## Y$_2$NiAg [No. 38], shear strain of +4.5% between the [001] and [100] directions
HSE results
lowest optical phonon frequency at Γ (imaginary shown as negative): 85.49 cm^-1

## HfZr3C2N2 [Cmmm]
PET-OMAD-S (machine-learned potential) results
B$_0$: 233 GPa

## TaNiCo$_2$Cu$_2$ [No. 44]
GGA-PBEsol results
formation energy: 0.00 eV/atom

## TiPd3Au2 [Cmmm]
EAM (force field) results
remark: without LO-TO splitting
highest optical phonon frequency at Γ: 230 cm^-1

## CdGaSbS [R3m]
HSE03 results
calculated energy gap: 0.70 eV

## ZrTaSnS$_6$ [No. 156], at 1 gigapascals
r2SCAN+D3(BJ) results
volume: 21.0 Å³ per atom

## CsLiI2 [P4/nmm], -1.5% uniaxial strain along [001]
r²SCAN results
lowest optical phonon frequency at Γ (imaginary shown as negative): 22.06 cm^-1
average high-frequency dielectric constant: 3.056
long-wavelength index of refraction (isotropic average): 1.748
Δn (n$_e$ − n$_o$): -0.030

## K2NaNbO8 [I-42m]
r²SCAN results
formation energy: -1.49 eV/atom

## ordered Ta$_{0.5}$Nb$_{0.5}$ [No. 227]
rev-vdW-DF2 results
volume: 18.0 Å³ per atom

## Ni2Cl5F3 [Cm]
r²SCAN results
remark: not the ground state; doubtful
maximum local spin moment: 1.595 μ_B

## AlBAs$_2$ [No. 115], +0.75% isotropic strain within the (001) plane
PBEsol+D3(BJ) results
strain energy per atom: 1.046 meV atom⁻¹
average in-plane stress (tensile positive): 1.296 GPa

## HfZr$_2$VN$_2$ [No. 38]
MACE-MPA-0 (machine-learned potential) results
volume: 14.6 Å³ per atom